{"formula": "MgPb₄S₄Se", "sg": "No. 8", "xc": "PBEsol", "effective mass of electrons [m0]": 0.22}
{"formula": "HfZrBa₂O₆", "sg": "No. 123", "case": "on the lattice of Pb2ZrHfO6", "xc": "PBE", "effective mass of electrons [m0]": 0.48}
{"formula": "antifluorite lithium selenide", "sg": "No. 225", "xc": "PBE+D3", "effective mass of electrons [m0]": 0.37}
{"formula": "GeSiN₂O", "sg": "No. 9", "case": "+3% biaxial strain in the (010) plane", "xc": "LDA", "effective mass of electrons [m0]": 0.45}
{"formula": "NaLiAsPN4", "sg": "I-4", "case": "-0.75% uniaxial strain along [001]", "xc": "PBEsol", "effective mass of electrons [m0]": 0.52}
{"formula": "ordered MoS₁.₅Se₀.₅", "case": "two-dimensional (2D) nanosheet", "xc": "AM05", "effective mass of electrons [m0]": 0.50}
{"formula": "rutile TiO2", "sg": "P42/mnm", "case": "+4.5% shear strain between [001] and [100]", "xc": "r2SCAN", "remark": "doubtful", "effective mass of electrons [m0]": 0.86, "expt.": "unstrained TiO2 (anatase, I41/amd): electron mass 1 m_e (single crystal)"}
{"formula": "Pb2TiSnO6", "sg": "P4/mmm", "case": "at 3 GPa", "xc": "PBE", "remark": "doubtful", "effective mass of electrons [m0]": 0.73}
{"formula": "tantalum pentoxide", "sg": "No. 25", "case": "-1% uniaxial strain along [100]", "xc": "PBEsol", "effective mass of electrons [m0]": 0.55}
{"formula": "HgPNI₂", "sg": "No. 38", "case": "at 4 GPa", "xc": "optB88-vdW", "remark": "doubtful: the k-points may have missed a band edge, or a crossing of bands", "effective mass of electrons [m0]": 0.73}
{"formula": "YAgF₂I₂", "sg": "No. 160", "xc": "PBE+rVV10L", "effective mass of electrons [m0]": 0.49}
{"formula": "AlF3", "sg": "Pm-3m", "xc": "r2SCAN+D3(BJ)", "effective mass of electrons [m0]": 0.57}
{"formula": "TiZr₂HfSe₈", "sg": "No. 111", "xc": "PBEsol+U", "effective mass of electrons [m0]": 0.19}
{"formula": "defect chalcopyrite zinc aluminum selenide", "case": "-3% uniaxial strain along [001]", "xc": "PBE", "effective mass of electrons [m0]": 0.19}
{"formula": "VNbO₅", "sg": "No. 8", "xc": "r2SCAN", "effective mass of electrons [m0]": 1.47}
{"formula": "Mg6O5S", "sg": "P2/m", "case": "-2.25% uniaxial strain along [010], other dimensions held", "xc": "PBEsol", "effective mass of electrons [m0]": 0.32}
{"formula": "Zn₂TlNaF₆", "sg": "No. 25", "case": "at 7.5 GPa", "xc": "SCAN", "effective mass of electrons [m0]": 0.58}
{"formula": "ordered Sn₀.₅Si₀.₅O₂", "sg": "No. 4", "case": "+2% biaxial strain in the (001) plane", "xc": "PBE", "effective mass of electrons [m0]": 0.63}
{"formula": "lanthanum yttrium oxide", "sg": "No. 156", "xc": "PBEsol", "effective mass of electrons [m0]": 0.98}
{"formula": "TiSi2O6", "sg": "C222", "case": "-2.25% biaxial strain in the (100) plane, other dimensions held", "xc": "optB88-vdW", "remark": "doubtful", "effective mass of electrons [m0]": 3.09}
{"formula": "magnesium hafnate", "sg": "No. 99", "xc": "PBE+U", "effective mass of electrons [m0]": 0.40}
{"formula": "KH₂PO₃S", "sg": "No. 8", "case": "+0.5% biaxial strain in the (010) plane", "xc": "PBEsol", "effective mass of electrons [m0]": 0.45}
{"formula": "ordered Hf₀.₂₅Zr₀.₇₅Se₂", "sg": "No. 115", "xc": "PBE", "effective mass of electrons [m0]": 0.52}
{"formula": "SnHfO₄", "sg": "No. 125", "xc": "PBEsol", "effective mass of electrons [m0]": 0.39}
{"formula": "YMgKH₆", "sg": "No. 156", "xc": "PBEsol", "effective mass of electrons [m0]": 0.54}
{"formula": "ScLuSi₂O₇", "sg": "No. 5", "case": "+3.6% biaxial strain in the (100) plane", "xc": "optB88-vdW", "effective mass of electrons [m0]": 2.60}
{"formula": "In₂BiYO₆", "sg": "No. 164", "case": "+4.5% biaxial strain in the (0001) plane", "xc": "PBEsol", "effective mass of electrons [m0]": 0.61}
{"formula": "lead sesquioxide", "sg": "No. 14", "case": "+3.6% uniaxial strain along [100], other dimensions held", "xc": "PBE", "effective mass of electrons [m0]": 1.32}
{"formula": "silver tantalate", "sg": "No. 167", "case": "-1.5% uniaxial strain along [0001]", "xc": "LDA", "effective mass of electrons [m0]": 0.43}
{"formula": "GaSc₅AlN₇", "sg": "No. 8", "xc": "mBJ", "effective mass of electrons [m0]": 0.45}
{"formula": "rock-salt RbBr", "sg": "Fm-3m", "xc": "PBE", "effective mass of electrons [m0]": 0.38}
{"formula": "ordered Mg₀.₅Zn₀.₅F₂", "sg": "No. 141", "case": "at 7.5 GPa", "xc": "PBE", "effective mass of electrons [m0]": 0.47}